Within ωB97M-V/SMD//B3LYP-D4 with no outer waters, [Ni(C3H2O4)2(H2O)2]2− in water (octahedral, triplet, ligand bound by 4 carboxyl O; ligand, in any protonation state: malonate) is found to have a HOMO eigenvalue of -9.240 eV, an orbital energy of the possibly diffuse LUMO of 0.787 eV, a solvation energy from a continuum solvent model of -815.1 kJ/mol and a dipole moment μ about the centre of mass of 12.01 D.
Within binary-encounter-Bethe (BEB) theory on Hartree-Fock orbitals with an ωB97M-V threshold, gaseous Hf(OH)3 (name: trihydroxohafnium) (remark: not checked against measurements; Hartree-Fock's electronic state may differ from DFT's) is found to have a Maxwell-averaged electron ionisation rate coefficient ⟨σv⟩ at T_e = 2 eV of 8e-16 m³/s, a Maxwell-averaged electron ionisation rate coefficient ⟨σv⟩ at T_e = 3 eV of 3.7e-15 m³/s, a Maxwell-averaged electron ionisation rate coefficient ⟨σv⟩ at T_e = 5 eV of 1.6e-14 m³/s and a Maxwell-averaged electron ionisation rate coefficient ⟨σv⟩ at T_e = 10 eV of 7e-14 m³/s.
An F atom (bonded to C; one of 3 alike) of intact adsorbed hexafluorobutadiene on Mo(110)-(2×1) with 0.5 ML of O in threefold hollow sites (coverage 0.89 per nm²) was studied in RPBE ΔSCF on r²SCAN+rVV10 geometries (remark: not checked against measurements; a bond of the surface opens), where its ΔE_B(F 1s) vs. C4F6(g) (F bound to C, 1.31 Å from its heavy neighbor) after adding the work function Φ of the adsorbate-free surface equals -3.73 eV.
An O atom (bonded to 1 In and 3 Zn at 1.92 to 2.10 Å) in amorphous ternary oxide containing indium and zinc in a mole ratio of 1 to 5 (defect-free, quenched sample 2) was studied in HSE06 on r²SCAN geometries (remark: such values missed their lab check; a learned potential made the glass), where its ¹⁷O quadrupolar coupling constant C_Q equals -1.66 MHz.
Within ωB97M-V//ωB97X-D3(BJ), the gas-phase dissociative electron attachment e⁻ + RhCp(C4H6) → Rh(C4H6) + Cp⁻ (ligand: butadiene) (remark: not checked against measurements) is found to have a 0 K thermochemical limit for the reaction of 2.47 eV.
an unsupported 4-cation-layer ZrO2 (001) slab cleaved from the tetragonal P42/nmc phase (indexed on a 3.6 × 3.6 × 5.2 Å cell, in-plane lattice relaxed, with areas as cut, bare) was studied in LDA on r²SCAN+rVV10 geometries (remark: not checked against measurements), where its total energy of the corresponding bulk phase relative to the bulk m-phase (P21/c) equals 54.7 meV per cation.
the gas-phase dissociative ionization e⁻ + InCl3(NCMe) → InCl2(NCMe) + Cl⁺ + 2 e⁻ (NCMe: acetonitrile) was studied in ωB97M-V//ωB97X-D3(BJ) (remark: not checked against measurements), where its 0 K thermochemical limit for the reaction equals 16.99 eV.
polar orthorhombic (Pca21) ZrO2 with Sr on 3.12% of the cation sites and compensating vacancies on 1.56% of the O sites ((001) film at -2% biaxial strain, one quasi-random Zr31SrO63 cell) was studied in HSE06 on r²SCAN+rVV10 geometries (remark: not checked against measurements), where its computed E_gap (counting any defect levels) equals 5.17 eV.
The 15 O atoms (those within 4 Å of the defect) at an O vacancy holding one H (charge +1; as H on metal; the missing O was bonded to 1 In, 2 Ga and 1 Zn; nearest metals Zn at 2.0 Å, Ga at 2.2 Å, In at 2.3 Å, Zn at 3.3 Å and Ga at 3.4 Å) in amorphous form of InGaZnO4 was studied in DFT-r2SCAN (remark: not checked against measurements; a learned potential made the glass; includes a lasting rearrangement of the glass; without the cell's charged background, about 0.2 eV higher per unit of positive charge), where its mean O 1s binding energy shift in the initial-state approximation, relative to the same atoms without the defect equals 0.04 eV.
Within rev-vdW-DF2, SiOC(CH3)(CHC(CH3)(O)) adsorbed on Si-terminated NiSi2(111) is found to have a d_min(O–Si), adsorbate O to surface Si of 1.70 Å, a d_min(C–Si), adsorbate C to surface Si of 2.02 Å, a shortest bond between an Si atom of the adsorbate and an Si atom of the surface of 2.38 Å, a d_min(Si–Ni), adsorbate Si to surface Ni of 2.47 Å, a longest C-C bond length in the adsorbate of 1.53 Å and a longest intra-adsorbate C-O bond length of 1.44 Å.
Within optB88-vdW//rev-vdW-DF2, Ti(CH3CH(CH3)O)4 adsorbed on Si-terminated C49-TiSi2(021) (axes a < c < b) (remark: the same calculation in rev-vdW-DF2 missed its lab check) is found to have an adsorption energy E_ads (negative = bound) of -2.02 eV and a formation energy taking Ti(s), CH4(g), H2O(g) and H2(g) as the reference states of 1.78 eV.
Within ωB97X-D3(BJ), the transition state of the gas-phase reaction CoCp(CO)2 + Si(NH2)4 → Co(NH2)(CO)2 + Si(NH2)3(cyclo[CHCHCHCHCH]) (triplet path; second reactant: a molecular model of an amino group; surface modeled: silicon nitride) (remark: another of the model's groups binds in the highest saddle, which may lie too low) is found to have a length of the breaking Co–C bond of 3.01 Å, a Mayer bond order of the breaking Co–C bond of 0.06, a length of the breaking Si–N bond of 1.80 Å, a Mayer bond order of the breaking Si–N bond of 0.91, a length of the developing cobalt–nitrogen bond of 2.08 Å and a MBO(Co···N) for the bond being formed of 0.46.
An O atom (in C5MoO5; bonded to C; one of 3 alike) of reacted Mo(CO)6 (split into C5MoO5 (on W) and CO (on W)) on pristine tungsten (110) substrate (coverage 0.88 per nm²) was studied in r²SCAN ΔSCF on r²SCAN+rVV10 geometries (remark: its lab check passed, but had no case like this; other products may be lower), where its O 1s core-level binding energy relative to E_F (calibrated against one experimental peak) equals 532.29 eV.
Within PBEsol (partly with r²SCAN force constants) + T-matrix and Boltzmann transport, Ba_Al in w-aluminium nitride (charge -1, no free-carrier scattering, 1e20 defects/cm³, averaged over directions) (remark: the same calculation in r2SCAN missed its lab check on dopants that give free carriers; the defect's scattering is probably a little low; from a small supercell, whose images affect the defect strongly) is found to have a lattice thermal conductivity κ_L at 300 K including only the force-constant perturbation of the defect of 119 W/mK.
C on O's site next to Ge on Si's site in alpha-quartz SiO2 (space group P3221) (charge -1, spin 1/2, about C1 symmetry) was studied in DD-PBE0 on HSE06 geometries, where its total net spin on carbon atoms equals 0.83 electrons, its total net spin on germanium atoms equals 0.03 electrons, its total net spin on oxygen atoms equals 0.10 electrons and its total net spin on silicon atoms equals 0.04 electrons.
Within DFT-PBEsol, monoclinic (P21/c) ZrO2 with Ni on 9.38% of the cation sites and compensating vacancies on 4.69% of the O sites (stress-free, one quasi-random Zr29Ni3O61 cell) (remark: not checked against measurements) is found to have a smallest of the three pseudocubic lattice parameters of 5.132 Å, a pseudocubic lattice parameter b_pc, with a_pc ≤ b_pc ≤ c_pc of 5.165 Å and a long-axis lattice parameter of the pseudocubic cell of 5.295 Å.
Ru(chd)(CO)3 adsorbed on Al-terminated RuAl(100) (chd: 1,3-cyclohexadiene) was studied in rev-vdW-DF2 (remark: an adsorbed state has a lower form, perhaps behind a barrier), where its d_min(C–Al), adsorbate C to surface Al equals 2.06 Å, its d_min(O–Al), adsorbate O to surface Al equals 1.92 Å, its longest intra-adsorbate Ru-C bond length equals 2.25 Å, its longest C-C bond length in the adsorbate equals 1.53 Å and its longest intra-adsorbate C-O bond length equals 1.29 Å.
Within r²SCAN+rVV10//rev-vdW-DF2, the reaction SiCl2N(C(CH3)(NCH3))(CH3)* → Me-amd* + SiCl2* on Sc/Si-terminated ScSi(010) (axes c < a < b) (Me-amd: N,N'-dimethylacetamidinate) (remark: the same calculation in rev-vdW-DF2 missed its lab check; the program warned about an electronic state; further bonds break past the saddle) is found to have a forward activation barrier from the adsorbed reactant of 0.26 eV.
Within DFT-r2SCAN, defect complex of an oxygen vacancy and an added nitrogen atom near the a-HfO2/a-In2O3 heterointerface (6.5 Å into the amorphous In2O3 from interface 1) (remark: one site in one model; a lower structure may be missing; includes a wider rearrangement of the stack; not checked against measurements) is found to have an energy required to remove the N atom to a free atom, with the Fermi level at the VBM of amorphous In2O3 of 7.06 eV, a N binding energy with E_F at midgap of a-In2O3 (free-atom reference, positive = bound) of 5.94 eV and a binding energy of N relative to a free N atom (positive if bound), Fermi level at the CBM of amorphous In2O3 of 4.81 eV.
the dissociation of adsorbed TiNBr2 into adsorbed TiNBr and Br on the N/Ti-terminated TiN(100) surface was studied in optB88-vdW//rev-vdW-DF2 (remark: this method puts whole depositions too far uphill), where its ΔE_rxn (species adsorbed separately) equals 1.08 eV.
α-PbO2-type TiO2 with 1 La for Ti and 1 V for Ti in 8 formula units (lowest arrangement found, stress-free, space group P1) was studied in r²SCAN+rVV10 (remark: not checked against measurements; the α-PbO2-type cell is partly reconstructed; the α-PbO2-type cell's phonons weren't tested), where its mean Ti–X distance (X = bonded atom) equals 1.932 Å, its effective coordination number (ECN) of titanium equals 5.1, its mean V–X distance (X = bonded atom) equals 1.758 Å, its effective coordination number (ECN) of vanadium equals 4, its mean La–X distance (X = bonded atom) equals 2.356 Å and its effective coordination number (ECN) of lanthanum equals 6.3.
Within DFT-PBEsol, polar orthorhombic (Pca21) Hf0.5Zr0.5O2 with Ge on 6.25% of the cation sites (clamped to the polar phase's (111) plane at -2% biaxial strain, in its own lowest orientation, one quasi-random Hf15Zr15Ge2O64 cell) (remark: not checked against measurements) is found to have a relative energy (polar Pca2_1 film = 0) of 0.0 meV per formula unit.
Within r²SCAN+rVV10, the reaction RuO4 → RuO3* + O* (dissociative adsorption) on uncovered Pt(111) surface (1.07 nm² cell) (remark: its electronic state is in doubt) is found to have a ZPE correction to the transition state energy, referenced to the separated reactants of -0.03 eV and a zero-point vibrational energy (ZPVE) correction to the reaction energy of the product relative to the separated reactants of 0.00 eV.
Pca2_1 ZrO2:(La,Al) with 3.12% La and 3.12% Al on the cation sublattice and 1.56% charge-compensating V_O on the O sublattice (stress-free, one quasi-random Zr30LaAlO63 cell, single domain, axis 1 the long one and 3 along the polarization as counted from fluorite) was studied in DFT-HSE06 (remark: not checked against measurements), where its piezoelectric coefficient d33 equals -1.9 pm/V, its piezoelectric coefficient d31 equals -3.5 pm/V, its piezoelectric coefficient d32 equals -3.5 pm/V, its piezoelectric coefficient d15 equals -3.7 pm/V, its piezoelectric coefficient d24 equals 6.2 pm/V and its d33,f of a substrate-clamped film along the c axis equals -3.98 pm/V.
Within HSE06 on r²SCAN geometries, an In atom (bonded to 6 O at 2.07 to 2.54 Å) in amorphous ternary oxide containing indium and gallium in a mole ratio of 3 to 1 (defect-free, quenched sample 1) (remark: such values missed their lab check, which had only other elements; a learned potential made the glass; the sign means little, as η is near 1) is found to have a ¹¹⁵In NMR quadrupolar coupling parameter C_Q of -213 MHz.
the reaction Mo(NH3)* → Mo* + NH3* on Mo/N-terminated β-Mo2N(001) was studied in harmonic transition-state theory on rev-vdW-DF2 (remark: this method missed its lab check on barriers), where its log10(k_1/s⁻¹), forward step, T = 200 °C equals 4.5, its log10(k_1/s⁻¹), forward step, T = 300 °C equals 5.8 and its log10(k_1/s⁻¹), forward step, T = 400 °C equals 6.8.
cubic Pt3Ga7 (space group Im-3m, #229) (r2SCAN structure) was studied in PBEsol + Boltzmann transport with a constant mean free path (remark: the same calculation in r2SCAN missed its lab check; the mean Hall coefficient's sign depends on the scattering that is assumed), where its normal Hall coefficient at 295 K (low field, negative for n-type conduction) equals 2.66 ×10⁻¹⁰ m³/C.
Within r²SCAN+rVV10, the reaction Si-O + HF → Si-F + H-O of one molecule with one Si-O bond in amorphous SiOCN (hydrogen content 11 at.%, cell composition Si40O40N18C10H14) (at one 1.64 Å bond picked for a low product, with the attacked Si bonded to 3 O and 1 C, and the leaving O to 2 Si at an angle of 144° to the bond, at the transition state) (remark: the glass is a bond-switching model) is found to have a partial-Hessian imaginary frequency (remaining host atoms fixed) of 365 cm-1, a Si–O distance (attacked atom to leaving atom) of 1.84 Å, a distance between the attacked Si and the F of the molecule of 2.04 Å, a distance between the F of the molecule and the transferred H of 1.19 Å and a r(leaving O···transferred H) of 1.16 Å.
Within harmonic transition-state theory on r²SCAN+rVV10//rev-vdW-DF2, the formation of Ru(C6H6)* and chd* from Ru(C6H6)(chd)* on the Ru(0001) facet (chd: 1,3-cyclohexadiene) (remark: the same calculation in rev-vdW-DF2 missed its lab check on barriers; the path may rise further; only an estimate, as no saddle converged) is found to have a log10(k_1/s⁻¹), forward step, T = 200 °C of -2.4, a log10(k_1/s⁻¹), forward step, T = 300 °C of 0.3, a log10(k_1/s⁻¹), forward step, T = 400 °C of 2.2, a log10(k_rev/s⁻¹) at 300 °C, per site at unit coverages of -21.5 and a log10 of the reactive sticking coefficient at 300 °C of 0.0.
A Br atom (bonded to 3 Co of the surface) of reacted HBr (split into Br (on Co) and H (on Co)) on bare Co(0001) (coverage 1.19 per nm²) was studied in r²SCAN on r²SCAN+rVV10 geometries (remark: other products may be lower), where its Br Bader charge (ground state) equals -0.44 e, its Bader charge on Br in the core-hole state, including the charge of the hole equals 0.01 e and its screening electrons gained by the adsorbate with the core hole (Bader count, which overstates charge transfer) equals 0.55.
Within DFT-HSE06, Cu_Si in diamond cubic elemental silicon (space group Fd-3m, #227) (charge +1, spin 1, about C3v symmetry, nucleus: Si with 3 Si at 2.34 to 2.38 Å and 1 Cu at 2.35 Å, 2.35 Å from the atom with the most spin, mean of 3 alike) (remark: the ground state is unsure; the isotropic part lacks core polarization) is found to have an isotropic part of the ²⁹Si hyperfine tensor of -51.8 MHz and a b(²⁹Si) (A∥ = a + 2b) of -16.4 MHz.
Within RPBE//r²SCAN+rVV10, the reaction Ni(PMe3)* + 2 Cl* → NiCl2(PMe3)(g) at the added Ni atom (originally bonded to 4 Cl) on NiCl2(10-14) with one added NiCl2 unit (1.44 nm² cell) (remark: not checked against measurements; a structure isn't fully relaxed; another spin state is close in energy) is found to have an energy change on desorption of the etch product of 0.13 eV.